r²SCAN with the gap of VASP's G₀W₀@r²SCAN, with independent particles run on AlTa2O6 (space group P4_2/mnm, no. 136), gap: G0W0 finished: highest principal long-wave refractive index = 2.77, energy of the single oscillator that stands for its dispersion = 3.4 eV
r²SCAN with the gap of HSE06, with independent particles run on Mg3MoN4 (space group Pmn2_1, no. 31) finished: highest principal long-wave refractive index = 2.28, energy of the single oscillator that stands for its dispersion = 7.1 eV
r²SCAN with the gap of HSE06, with independent particles run on Sr3Nb2O8 (space group R-3m, no. 166) finished: highest principal long-wave refractive index = 1.91, energy of the single oscillator that stands for its dispersion = 9.9 eV
r²SCAN with the gap of G₀W₀@r²SCAN, with independent particles run on KLa2NbO6 (space group C2/m), gap: G0W0 finished: highest principal long-wave refractive index = 1.94, energy of the single oscillator that stands for its dispersion = 10.2 eV
r²SCAN+rVV10, with independent particles run on chalcopyrite LiGaTe2, gap: own finished: highest principal long-wave refractive index = 2.72, energy of the single oscillator that stands for its dispersion = 4.2 eV
r²SCAN with the gap of HSE06, with independent particles run on MgB12 (space group Fm-3m, no. 225) finished: highest principal long-wave refractive index = 3.58, energy of the single oscillator that stands for its dispersion = 3.9 eV
r²SCAN with the gap of HSE06, with independent particles run on Pb2TiO(AsO4)2 (space group C2/c, no. 15), gap: own finished: highest principal long-wave refractive index = 2.16, energy of the single oscillator that stands for its dispersion = 7.3 eV
r²SCAN, with independent particles run on Ca2CdAs2 (space group Cmc21), gap: own finished: highest principal long-wave refractive index = 3.18, energy of the single oscillator that stands for its dispersion = 3.4 eV